Formula & System & Theory & Remark & Result \\
\hline
phosphosilicate glass with one P to eight Si (modelled as Si32P4O74) & one triplet O2 molecule, at one cell's bottleneck, centred 2.11 Å from the nearest atom of the undisturbed glass, closest contact O to O 2.49 Å & rev-vdW-DF2 on r2SCAN+rVV10 geometries & not checked against measurements; the glass is a bond-switching model; the search can miss sites where the gas takes an electron or reacts & permeation barrier (highest point on the lowest-barrier path through the glass, relative to the free gas) 0.72 eV; diffusion barrier (highest point on the lowest-barrier path through the glass, relative to the lowest-energy site) 0.99 eV \\
CH$_2$-bridged OSG (SiCOH) with CH$_2$ at 25% of the bridging sites (modeled as Si$_{32}$C$_{16}$O$_{48}$H$_{32}$) & one Xe atom, at one cell's bottleneck, in a ring of 10 Si, 3 C and 7 O atoms, centred 1.27 Å from the nearest atom of the undisturbed glass, closest contact Xe to H 2.57 Å & rev-vdW-DF2 on r2SCAN+rVV10 geometries & not checked against measurements; the glass is a bond-switching model & permeation barrier (highest point on the lowest-barrier path through the glass, relative to the free gas) 2.08 eV; diffusion barrier (highest point on the lowest-barrier path through the glass, relative to the lowest-energy site) 2.46 eV \\
densified amorphous SiO$_2$ network & one NO molecule & r2SCAN on r2SCAN+rVV10 geometries & not checked against measurements; the glass is a bond-switching model; the search can miss sites where the gas takes an electron or reacts; in some cells a lower path may be missing & overall permeation barrier along the optimal minimum-energy path (MEP) through the glass, referenced to the isolated gas species (5-cell median) 1.79 eV; median percolation barrier for diffusion through 5 glass cells, each measured from its deepest site 1.70 eV \\
porous organosilicate glass (SiCOH) with a CH3:Si ratio of 2:3 (Si$_{27}$C$_{18}$O$_{45}$H$_{54}$ model) & one HCl molecule & PBE0-D3(BJ) on r2SCAN+rVV10 geometries & not checked against measurements; the glass is a bond-switching model; in some cells a lower path may be missing, or the top is approximate, as no saddle converged, or the gas only turns or shifts at the saddle & overall permeation barrier along the optimal minimum-energy path (MEP) through the glass, referenced to the isolated gas species (5-cell median) -0.24 eV; median percolation barrier for diffusion through 5 glass cells, each measured from its deepest site 0.19 eV \\
a-SiC:H with 42 at.% H (modeled as Si$_{40}$C$_{44}$H$_{60}$) & one Ar atom, at one cell's bottleneck, centred 1.51 Å from the nearest atom of the undisturbed glass, closest contact Ar to H 2.16 Å & rev-vdW-DF2 on r2SCAN+rVV10 geometries & not checked against measurements; the glass is a bond-switching model & permeation barrier (highest point on the lowest-barrier path through the glass, relative to the free gas) 1.30 eV; diffusion barrier (highest point on the lowest-barrier path through the glass, relative to the lowest-energy site) 1.39 eV \\
a-Si$_4$O$_5$N$_2$ & one N2 molecule, at one cell's bottleneck, in a ring of 7 Si, 3 N and 4 O atoms, centred 2.18 Å from the nearest atom of the undisturbed glass, closest contact N to O 2.36 Å & rev-vdW-DF2 on r2SCAN+rVV10 geometries & not checked against measurements; a learned potential made the glass & permeation barrier (highest point on the lowest-barrier path through the glass, relative to the free gas) 2.29 eV; diffusion barrier (highest point on the lowest-barrier path through the glass, relative to the lowest-energy site) 2.29 eV \\
7 at.% F-doped silica glass (SiOF) modeled as Si$_{36}$F$_8$O$_{68}$ & one H2O molecule, at one cell's bottleneck, in a ring of 7 Si and 7 O atoms, centred 2.08 Å from the nearest atom of the undisturbed glass, closest contact H to O 2.17 Å & PBE0-D3(BJ) on r2SCAN+rVV10 geometries & not checked against measurements; the glass is a bond-switching model; one of the path's saddles is unconfirmed, so the barrier may be too low & permeation barrier (highest point on the lowest-barrier path through the glass, relative to the free gas) 0.14 eV; diffusion barrier (highest point on the lowest-barrier path through the glass, relative to the lowest-energy site) 0.64 eV \\
amorphous SiOC (9 at.% C, no H, modeled as Si$_{42}$C$_{10}$O$_{64}$) & one CH4 molecule, at one cell's bottleneck, in a ring of 9 Si and 9 O atoms, centred 2.44 Å from the nearest atom of the undisturbed glass, closest contact H to O 2.21 Å & rev-vdW-DF2 on r2SCAN+rVV10 geometries & not checked against measurements; the glass is a bond-switching model & permeation barrier (highest point on the lowest-barrier path through the glass, relative to the free gas) 0.79 eV; diffusion barrier (highest point on the lowest-barrier path through the glass, relative to the lowest-energy site) 1.13 eV \\